r²SCAN+U+rVV10 predicts that monoclinic RbAgCuCl₅ [C2/c, monoclinic] has a net magnetization of 0.0 μB per atom.
r2SCAN meta-GGA predicts that tetragonal La₁₂Fe₂In₃ [I4/mmm, tetragonal] has a net magnetization of 0.0 μB per atom.
r2SCAN meta-GGA predicts that Y2FeIr4Si3 [P-4m2] has a net magnetization of 0.0 μB per atom.
r²SCAN+rVV10 gives orthorhombic Cs₂LiMnS₄ [Fddd, orthorhombic] a net magnetization of 0.0 μB per atom.